Computed values

compound, space group, case, method, remark, surface energy per unit area [J/m2]
AgIn2Sn2, I4mm, "(110) surface, 11.5 Å film", DFT-LDA, doubtful: it includes the strain energy of another functional's geometry, 0.6
Ga5N2As2Sb (11-20), "R3m, no. 160", 5.6 Å thick layer, WC, doubtful: it includes the strain energy of another functional's geometry, 0.4
rubidium sodium cadmium oxide RbNaCdO2, "C2/c, no. 15", "(001) slab, 4.8 Å thick layer", BEEF-vdW, doubtful: it includes the strain energy of another functional's geometry, 0.4
intermetallic Au2Cu3InSn6 (11-20), "R-3, no. 148", 7.5 Å thick layer, HSE06 hybrid DFT, doubtful: it includes the strain energy of another functional's geometry, 0.6
rubidium cadmium indium chloride RbCdInCl6, "P312, no. 149", "(11-20) slab, 13.3 Å thick layer", r²SCAN+SOC, doubtful: it includes the strain energy of another functional's geometry, 0.2
CaAu2Si2, I4/mmm, "(100) surface, 6.5 Å film", r2SCAN meta-GGA, -, 1.0
intermetallic Sc3Ni2Ga (101), "P4/mmm, no. 123", 12.0 Å thick layer, optB86b-vdW, doubtful: it includes the strain energy of another functional's geometry, 1.9
intermetallic WPd5Cu4 (110), "P4/mmm, no. 123", 5.9 Å thick layer, r²SCAN+SOC, doubtful: it includes the strain energy of another functional's geometry, 1.9